Calculated properties

With r²SCAN+U, we obtain for copper chromium fluoride (CuCrF6) (P21/m) a maximum magnetic moment on an individual atom of 2.21 μ_B and a saturation magnetic polarisation Js of 0.00 T.
Calculations on FeMoO4 (I41md) with r²SCAN+U yield a max. AM spin splitting of 0.69 eV, a mean altermagnetic band splitting of 0.124 eV and an altermagnetic (AM) stabilisation energy ΔE = min(E_non-AM) − min(EAM) of 5.4 meV per magnetic atom.
Calculations on Li2ZnO2 (Pbcn) with hybrid DFT (HSE06) yield a calculated minimum direct band gap of 4.36 eV.
Calculations on Sr2CuO2Cl2 (strontium copper oxychloride) (I4/mmm) with DFT (r2SCAN) yield a maximum magnetic moment on an individual atom of 0.50 μ_B, a saturation magnetic polarisation Js of 0.00 T and an energy gain of the FM state over the most stable alternative spin configuration of -78 meV per magnetic atom. When Sr2CuO2Cl2 (I4/mmm) is measured, the ordered moment is 0.34 μB (for Cu, neutron scattering).
Calculations on Co4I3Br9 (C2) (no spin) with r²SCAN+rVV10 yield a ρ of 5.41 g/cm³ and a cohesive energy Ec of 2.73 eV atom⁻¹.
Calculations on NbN2 (niobium dinitride) (P21/c) with DFT (r2SCAN) yield a V/N of 10 Å³/atom.
With r²SCAN+U, we obtain for zinc manganese oxide (ZnMnO2) (P3m1) a heat of formation of -1.8 eV atom⁻¹.
With r²SCAN+U, we obtain for BaV2O6H (P1) a ρ of 3.89 g/cm³ and an energy relative to the most stable decomposition products of 56 meV per atom.
Calculations on MgHPO4 (P21) with hybrid DFT (HSE06) yield a calculated minimum direct band gap of 7.63 eV.
Calculations on AgH4BO4 (C2) with r²SCAN+rVV10 yield a calculated minimum direct band gap of 3.11 eV.
With DFT (r2SCAN), we obtain for calcium cobalt hydride (Ca2CoH5) (I4mm) a heat of formation of -0.6 eV atom⁻¹.
Calculations on calcium mercury oxide (CaHgO2) (R-3m) with an optimally tuned hybrid (PBE-based) yield a tuned short-range exact-exchange mixing parameter of 24.9 % and a position variance ⟨r²⟩ − ⟨r⟩² of the tuning Wannier function of 1.03 Å².